Computed values

[DD-RSH-CAM] InAl7N8 [Cm], B on N's site, an ordered alloy, on the 2a site with 4 Al neighbours at a mean 1.94 Å: nearest-neighbor B-N distance (charge state +4) = 1.48 angstrom, B off-site displacement, q = +4 = 1.89 angstrom, nearest-neighbor B-Al distance (charge state +1) = 2.20 angstrom, B off-site displacement, q = +1 = 0.07 angstrom, nearest-neighbor B-Al distance (charge state 0) = 2.11 angstrom, B off-site displacement, q = 0 = 0.01 angstrom
[DFT (r2SCAN)] alpha-Si3N4 [P31c], B on Si's site, on the 6c site with 4 N neighbours at a mean 1.73 Å: nearest-neighbor B-N distance (charge state 0) = 1.59 angstrom, B off-site displacement, q = 0 = 0.07 angstrom, nearest-neighbor B-N distance (charge state -1) = 1.60 angstrom, B off-site displacement, q = -1 = 0.01 angstrom
[hybrid DFT (HSE06)] Si2CN4 [Aea2], B on C's site: nearest-neighbor B-N distance (charge state 0) = 1.30 angstrom, B off-site displacement, q = 0 = 0.11 angstrom, nearest-neighbor B-N distance (charge state -1) = 1.30 angstrom, B off-site displacement, q = -1 = 0.10 angstrom
[DFT (r2SCAN)] wurtzite aluminium nitride [P6_3mc], boron atom occupying an aluminum lattice site (B_Al): nearest-neighbor B-N distance (charge state +1) = 1.63 angstrom, B off-site displacement, q = +1 = 0.09 angstrom